First-principles data

According to HSE06, AlTiAsO$_{6}$ (space group P321) has a formation energy from the elements of -2.41 eV per atom.
At the derived from HSE06, and from the study of a defect (r²SCAN, against HSE06's band edges) level, a Ge-for-As substitution (Ge$_{As}$) in Cs$_{3}$Ta$_{2}$As$_{4}$O$_{12}$Cl (space group P$\bar{1}$) shows an energy distance of the dopant acceptor level from the valence or conduction band edge, whichever is closer of 2.20 eV.